Calculated properties

| Crystal | Symmetry | Case | Theory | Remark | Result |
|---|---|---|---|---|---|
| amorphous oxide with a metal composition of In:Ga:Zn = 2:1:1 | - | O atom (bonded to 1 In, 1 Ga and 2 Zn; 3.26 Å from the defect) at an O vacancy (charge +2; the missing O was bonded to 3 In and 1 Zn; nearest metals In at 2.4 Å, Zn at 2.5 Å, In at 2.6 Å, In at 2.6 Å and In at 3.4 Å) | DFT-r2SCAN | not checked against measurements; a learned potential made the glass; without the cell's charged background, about 0.2 eV higher per unit of positive charge; with the core hole its sign may differ | initial-state O 1s core-level binding energy shift relative to the O average in the defect-free film 0.45 eV; change in the atom's initial-state O 1s binding energy on introducing the defect 0.10 eV |
| monoclinic HfO2 | P21/c | Y on Hf's site, charge -1, no free-carrier scattering, 1e20 defects/cm³, averaged over directions | PBEsol (partly with r2SCAN force constants) + T-matrix and Boltzmann transport | the same calculation in r2SCAN missed its lab check on dopants that give free carriers; the defect's scattering is probably a little low; the host's anharmonic force constants fit less well than usual | suppression of the phonon thermal conductivity at room temperature 6.2 %; thermal resistivity increment ΔW (300 K) 5.0 m K/kW |
| Ga1 In1 O4 Zn1 | P2/m, #10 | interstitial hydrogen neighboring a native oxygen interstitial (H$_{\mathrm{i}}$–O$_{\mathrm{i}}$), ordered cation distribution, stable (not metastable) configuration for each charge state | DFT-HSE06 | the pair may not be bound; the supercell may bias an open shell's anisotropy; it may have changed its form; not checked against measurements | ε(+2/+1) − E$_{VBM}$ at +2% biaxial (001) strain 0.246 eV |
| low quartz (SiO$_{2}$) | - | platinum-for-silicon substitution (Pt$_{\mathrm{Si}}$), most stable geometry for each charge state | DFT-HSE06 | a doubtful state; the supercell may bias an open shell's anisotropy; depends on the cell's size; not checked against measurements | change in formation energy per unit tensile biaxial strain in the (001) plane for charge state -1 with the Fermi level at the valence band maximum -102 meV/%; strain derivative of the defect formation energy for uniaxial stress along [100] (tensile strain positive), charge state -1, E$_{F}$ at the VBM, minimum over defect orientations -83 meV/%; max. dE_f/dε over orientations (uniaxial stress ∥ [100], tensile ε > 0, q = -1, E$_{F}$ = E$_{VBM}$) 17 meV/% |
| the reaction MoO2I* → MoO2* + I* on Mo(110) | - | - | harmonic transition-state theory on r2SCAN+rVV10//rev-vdW-DF2 | the same calculation in rev-vdW-DF2 missed its lab check on barriers | 300 °C reverse rate constant per site at unit coverages, log10(k/s⁻¹) 9.5 |
| NiRhAs | P4/nmm | r2SCAN structure | DFT-HSE06 | - | resistivity–mean free path product for transport along a, constant-λ approximation 27.7 ×10⁻¹⁶ Ω m²; ρλ along the c axis at constant λ 39.3 ×10⁻¹⁶ Ω m²; ρ·λ (constant-MFP model, with ρ taken as 3/Tr σ) 30.7 ×10⁻¹⁶ Ω m² |
| rutile (TiO$_{2}$) | - | interstitial magnesium (Mg$_{\mathrm{i}}$) | DD-RSH-CAM | a lower state may be missing; this method missed its lab check | (+2/+1) thermodynamic transition level above the valence band edge 3.52 eV; (+2/+1) thermodynamic transition level below the conduction band edge 0.57 eV |
| bare Ru(0001) | - | reaction HfCl4 → HfCl3* + Cl* at a full inhibitor layer of benzaldehyde (bound by benzaldehyde → C7H5O* + ½ H2; 2.5 per nm²), less one molecule per cell,, 1.57 nm² cell | rev-vdW-DF2//r2SCAN+rVV10 | not checked against measurements; an unconfirmed saddle; the inhibitors move aside, over an unknown barrier | saddle-point energy relative to the isolated reactants -0.49 eV; activation barrier relative to the adsorbed state 0.80 eV; change in transition-state energy on inhibition, inhibited minus uninhibited, most favourable site on each surface 1.84 eV |
| α-Al$_{2}$O$_{3}$ | R$\bar{3}$c, #167 | arsenic-for-aluminum substitution (As$_{\mathrm{Al}}$), q = -1, S = 1/2, approximately C3 symmetry | DFT-HSE06 | - | spin population summed over all Al atoms 0.02 electrons; spin population summed over all As atoms 0.65 electrons; spin population summed over all O atoms 0.33 electrons |
| gaseous AlCl(NiPr2)⁺ | - | singlet, cation of: chloro(diisopropylamido)aluminium | ωB97X-D3(BJ) | - | stockholder (Hirshfeld) charge on Al 0.71 e; stockholder (Hirshfeld) charge on Cl -0.07 e; Hirshfeld charge on the diisopropylamido ligand 0.36 e |
| amorphous Ga-Zn oxide (Ga:Zn = 1:2) | - | Zn atom (bonded to 4 O at 1.88 to 2.17 Å), defect-free, quenched sample 2 | r2SCAN with semicore states | such values missed their lab check; a learned potential made the glass | ⁶⁷Zn C_Q 28.0 MHz |
| scission of the B–O bond in the borosilicate glass model cluster B(OH)$_{2}$-OSi(OH)$_{3}$ by aqueous H$_{2}$F$_{3}$⁻ | - | 3 extra explicit H2O, [etchant] = 1 M, associative pathway | PBE0-D3(BJ)/SMD//B3LYP-D4 | this method missed its lab check | Gibbs free energy barrier at 25 °C (largest rise from the reactants or any preceding minimum) 37.0 kJ/mol; log10 of the Eyring rate constant per bond (s⁻¹) at 25 °C and 1 M etchant 6.3 |